1. amorphous InGaO_x (In/Ga = 1/5), Ga atom (bonded to 5 O; 3.76 Å from the defect) at an O vacancy with one H 2.9 Å away (charge -1; as H on metal; the missing O was bonded to 4 Ga; the metals nearest to the vacant site are Ga at 1.4 Å, Ga at 1.5 Å, Ga at 2.4 Å, Ga at 3.5 Å and Ga at 3.8 Å): HSE06 on r2SCAN geometries (remark: such values missed their lab check; a learned potential made the glass; metals trap two of the electrons, and in HSE06 such forms are almost never as stable as charge +1) ⁷¹Ga NMR quadrupolar coupling parameter C_Q -26.3 MHz
2. amorphous GaZnO_x (Ga/Zn = 1/1), Ga atom (bonded to 4 O at 1.80 to 1.88 Å), defect-free, quenched sample 4: HSE06 on r2SCAN geometries (remark: such values missed their lab check; a learned potential made the glass; the sign means little, as η is near 1) ⁷¹Ga NMR quadrupolar coupling parameter C_Q -10.3 MHz
3. a-In–Ga–Zn–O with cation ratio In:Ga:Zn = 2:3:1, Ga atom (bonded to 4 O; 2.31 Å from the defect) at an O vacancy with one H 5.5 Å away (charge +1; as H on metal; the missing O was bonded to 1 In and 2 Ga; the metals nearest to the vacant site are Ga at 1.8 Å, Ga at 2.1 Å, In at 2.3 Å, Ga at 2.8 Å and Ga at 3.3 Å): LAK on r2SCAN geometries (remark: such values missed their lab check; a learned potential made the glass) ⁷¹Ga NMR quadrupolar coupling parameter C_Q 13.9 MHz
4. amorphous InGaO_x (In/Ga = 2/1), Ga atom (bonded to 4 O; 3.11 Å from the defect) at interstitial H (charge -1; as H on metal; nearest metals Ga at 1.6 Å, In at 2.1 Å, Ga at 3.0 Å, Ga at 3.1 Å and Ga at 3.4 Å): r2SCAN (remark: such values missed their lab check; a learned potential made the glass; usually not the lowest form at this charge) ⁷¹Ga NMR quadrupolar coupling parameter C_Q -16.6 MHz, quadrupole asymmetry parameter η 0.49